Calculated properties

Formula, Case, Theory, Remark, Activation barrier with respect to the separately adsorbed reactants [eV]
the reaction CH2CHCCH2* + O* → CH2CHCCH* + OH* on Rh(211), -, RPBE//rev-vdW-DF2, -, 1.11
reaction Ru(Me-amd)2(CO)2* + O* → Ru(Me-amd)2(CO)* + CO2* on Ru(10-15), "Me-amd: N,N'-dimethylacetamidinate", RPBE//rev-vdW-DF2, "only an estimate, as no saddle converged", 2.12
surface reaction Al(CH₃)₃Br(ads) + MoO₂Br(ads) → Al(CH₃)₂Br(ads) + MoO₂(CH₃)Br(ads) on Mo(111), -, r²SCAN+rVV10//rev-vdW-DF2, "the same calculation in rev-vdW-DF2 missed its lab check; close to its periodic image, so may depend on the cell's size; only an estimate, as no saddle converged; further bonds break past the saddle", 0.03
conversion of adsorbed NH₃ and adsorbed chlorine into adsorbed NH₂ and adsorbed HCl on Ir(111), -, rev-vdW-DF2, this method missed its lab check, 1.89